Computed values

Crystal & Theory & Valence band offset ΔE$_{v}$ (positive if lower in La$_{0.5}$Bi$_{0.5}$ScO$_{3}$) [eV] & Calculated energy gap of Ba$_{0.5}$Sr$_{0.5}$Sn$_{0.5}$Ti$_{0.5}$O$_{3}$ [eV] & Calculated energy gap of La$_{0.5}$Bi$_{0.5}$ScO$_{3}$ [eV] \\
\hline
Ba0.5Sr0.5Sn0.5Ti0.5O3/La0.5Bi0.5ScO3 on Ba0.5Sr0.5Sn0.5Ti0.5O3(001) & a dielectric-dependent hybrid+SOC & -1.135 & 5.092 & 3.831 \\